According to HSEsol, HfSi2C3 in Cmc21 has a computed direct band gap of 0.895 eV.
At the DFT (PBEsol) level, Ga substituting for Fe in Ni3Fe in P4/mmm (under +2.4% of biaxial strain in the (001) plane, 12.5% Ga) shows a unit-cell parameter a of 3.570 Å, a lattice parameter c of 3.396 Å, an average of the 12 shortest interatomic distances from the doping site of 2.512 Å and a ΔV$_{atom}$/V$_{atom}$ of 0.145 %.